Computed values

PBE0-D3(BJ)/SMD//B3LYP-D4 with no outer waters and a literature proton hydration energy gives the acid dissociation [Sc(HO2)(H2O)5]²⁺ ⇌ [Sc(HO2)(OH)(H2O)4]⁺ + H⁺ in water (ligand, in any protonation state: peroxide) (remark: the same calculation in ωB97M-V/SMD missed its lab check; the method's mean absolute error on like measurements is 4.1 log units) a pKa (25 °C) of 5.4.